L12 Co3Ta (Pm-3m), pressurized to 5 GPa by RPBE (remark: doubtful: it includes the strain energy of another functional's geometry) → enthalpy relative to the R-3m structure 16.03 meV/atom